First-principles data

Crystal & Case & Functional & Remark & Zn 1s XPS binding energy shift (initial-state approximation) referenced to the mean of all Zn sites in the defect-free film [eV] & Defect-induced initial-state shift in the Zn 1s binding energy of the same atom [eV] \\
\hline
a-Ga-Zn-O (cation ratio Ga:Zn = 1:2) & Zn atom (bonded to 4 O; 3.48 Å from the defect) at an O vacancy (charge 0; the missing O was bonded to 1 Ga and 2 Zn; nearest metals Zn at 1.6 Å, Zn at 1.6 Å, Ga at 1.6 Å, Zn at 3.3 Å and Zn at 3.4 Å) & r2SCAN meta-GGA & not checked against measurements; a learned potential made the glass; with the core hole its sign may differ & 0.08 & -0.28 \\
a-In-Zn-O (cation ratio In:Zn = 1:2) & Zn atom (bonded to 4 O; 3.33 Å from the defect) at interstitial H (charge +1; as a hydroxyl; nearest metals Zn at 2.2 Å, Zn at 2.5 Å, In at 2.6 Å, In at 2.6 Å and In at 2.8 Å) & r2SCAN meta-GGA & not checked against measurements; a learned potential made the glass; without the cell's charged background, about 0.2 eV higher per unit of positive charge; with the core hole its sign may differ & 0.09 & 0.07 \\
a-Ga-Zn-O (cation ratio Ga:Zn = 1:5) & Zn atom (bonded to 4 O; 2.46 Å from the defect) at interstitial H (charge -1; as a hydroxyl; nearest metals Zn at 2.5 Å, Zn at 2.5 Å, Zn at 2.8 Å, Zn at 2.9 Å and Ga at 3.0 Å) & r2SCAN meta-GGA & not checked against measurements; a learned potential made the glass; metals trap two of the electrons, and in HSE06 such forms are almost never as stable as charge +1; includes a lasting rearrangement of the glass; without the cell's charged background, about 0.2 eV higher per unit of positive charge; with the core hole its sign may differ & 0.45 & 0.40 \\
amorphous In-Ga-Zn oxide (In:Ga:Zn = 1:3:6) & Zn atom (with a share of the trapped electrons; neighbours O at 2.02, 2.03 and 2.05 Å; nearest metal Zn at 2.43 Å; 2.4 Å from the defect) at an O vacancy (charge 0; the missing O was bonded to 1 Ga and 3 Zn; nearest metals Zn at 1.5 Å, Ga at 2.2 Å, Zn at 2.4 Å, Zn at 2.6 Å and Ga at 3.1 Å) & r2SCAN meta-GGA & not checked against measurements; a learned potential made the glass; it may ionize in a larger cell; with the core hole its sign may differ & 0.67 & -0.03 \\
amorphous In-Ga-Zn oxide (In:Ga:Zn = 2:1:3) & Zn atom (bonded to 5 O; 2.44 Å from the defect) at interstitial H (charge -1; as a hydroxyl; nearest metals Zn at 2.4 Å, Ga at 2.4 Å, Zn at 2.4 Å, Zn at 2.7 Å and Ga at 3.1 Å) & r2SCAN meta-GGA & not checked against measurements; a learned potential made the glass; it may ionize in a larger cell; metals trap two of the electrons, and in HSE06 such forms are almost never as stable as charge +1; without the cell's charged background, about 0.2 eV higher per unit of positive charge; with the core hole its sign may differ & -0.02 & 0.22 \\
a-In-Zn-O (cation ratio In:Zn = 1:5) & Zn atom (bonded to 4 O; 3.50 Å from the defect) at interstitial H (charge +1; as a hydroxyl; nearest metals Zn at 2.4 Å, Zn at 2.4 Å, Zn at 2.5 Å, Zn at 2.6 Å and Zn at 2.7 Å) & r2SCAN meta-GGA & not checked against measurements; a learned potential made the glass; includes a lasting rearrangement of the glass; without the cell's charged background, about 0.2 eV higher per unit of positive charge; with the core hole its sign may differ & -0.24 & -0.07 \\
amorphous phase of In-Ga-Zn-O with 1:4:1 cation stoichiometry & Zn atom (bonded to 5 O; to 4 O without the defect; 2.48 Å from the defect) at an O vacancy with one H 2.5 Å away (charge +1; as H on metal; the missing O was bonded to 3 Ga; the metals nearest to the vacant site are Ga at 1.8 Å, Ga at 2.2 Å, Ga at 2.3 Å, Zn at 2.8 Å and Ga at 3.1 Å) & r2SCAN meta-GGA & not checked against measurements; a learned potential made the glass; without the cell's charged background, about 0.2 eV higher per unit of positive charge; with the core hole its sign may differ & -0.13 & -0.31 \\
a-Ga-Zn-O (cation ratio Ga:Zn = 2:1) & Zn atom (bonded to 4 O; 3.01 Å from the defect) at an O vacancy holding one H (charge -1; as H on metal; the missing O was bonded to 3 Ga; nearest metals Ga at 1.5 Å, Ga at 1.7 Å, Ga at 2.1 Å, Zn at 3.6 Å and Ga at 3.6 Å) & r2SCAN meta-GGA & not checked against measurements; a learned potential made the glass; metals trap two of the electrons; without the cell's charged background, about 0.2 eV higher per unit of positive charge; with the core hole its sign may differ & -0.25 & -0.01 \\
amorphous In-Ga-Zn oxide (In:Ga:Zn = 3:1:2) & Zn atom (bonded to 4 O; 2.64 Å from the defect) at interstitial H (charge -1; as a hydroxyl; nearest metals Zn at 2.6 Å, In at 2.8 Å, Ga at 2.8 Å, In at 2.8 Å and Zn at 2.9 Å) & r2SCAN meta-GGA & not checked against measurements; a learned potential made the glass; it may ionize in a larger cell; metals trap two of the electrons, and in HSE06 such forms are almost never as stable as charge +1; without the cell's charged background, about 0.2 eV higher per unit of positive charge; with the core hole its sign may differ & 0.37 & 0.02 \\
amorphous phase of In-Ga-Zn-O with 3:2:1 cation stoichiometry & Zn atom (bonded to 4 O; 3.59 Å from the defect) at an O vacancy (charge +2; the missing O was bonded to 1 In, 1 Ga and 1 Zn; nearest metals Ga at 2.2 Å, In at 2.5 Å, Zn at 2.6 Å, In at 3.1 Å and Ga at 3.5 Å) & r2SCAN meta-GGA & not checked against measurements; a learned potential made the glass; without the cell's charged background, about 0.2 eV higher per unit of positive charge; with the core hole its sign may differ & 0.36 & 0.07 \\
a-Ga-Zn-O (cation ratio Ga:Zn = 5:1) & Zn atom (bonded to 4 O; 3.73 Å from the defect) at an O vacancy (charge +2; the missing O was bonded to 3 Ga and 1 Zn; nearest metals Ga at 1.9 Å, Ga at 2.3 Å, Zn at 2.5 Å, Ga at 2.8 Å and Ga at 3.0 Å) & r2SCAN meta-GGA & not checked against measurements; a learned potential made the glass; includes a lasting rearrangement of the glass; without the cell's charged background, about 0.2 eV higher per unit of positive charge; with the core hole its sign may differ & 0.17 & -0.05 \\
a-In-Zn-O (cation ratio In:Zn = 5:1) & Zn atom (bonded to 5 O; 3.54 Å from the defect) at an O vacancy holding one H (charge -1; as H on metal; the missing O was bonded to 3 In; nearest metals In at 1.9 Å, In at 2.0 Å, In at 3.4 Å, In at 3.5 Å and Zn at 3.5 Å) & r2SCAN meta-GGA & not checked against measurements; a learned potential made the glass; it may ionize in a larger cell; metals trap two of the electrons, and in HSE06 such forms are almost never as stable as charge +1; without the cell's charged background, about 0.2 eV higher per unit of positive charge; with the core hole its sign may differ & -0.16 & 0.07 \\
a-Ga-Zn-O (cation ratio Ga:Zn = 1:1) & Zn atom (bonded to 4 O; 2.44 Å from the defect) at interstitial H (charge +1; as a hydroxyl; nearest metals Zn at 2.4 Å, Zn at 2.4 Å, Zn at 2.4 Å, Zn at 2.7 Å and Ga at 2.7 Å) & r2SCAN meta-GGA & not checked against measurements; a learned potential made the glass; without the cell's charged background, about 0.2 eV higher per unit of positive charge; with the core hole its sign may differ & -0.04 & 0.07 \\